Calculated properties

HfCrRuAl (space group F-43m), neutral Ru vacancy, 32-atom cell by HSE → calculated largest eigenvalue gap in the neighborhood of the Fermi level 0.635 eV, calculated HOMO-LUMO gap 0.635 eV, net spin magnetization integrated over the cell 26 μ_B, highest spin magnetic moment among all atomic sites 3.606 μ_B
MgHgZn2Te4 (space group R3m) by r²SCAN → calculated largest eigenvalue gap in the neighborhood of the Fermi level 0.942 eV, calculated HOMO-LUMO gap 0.942 eV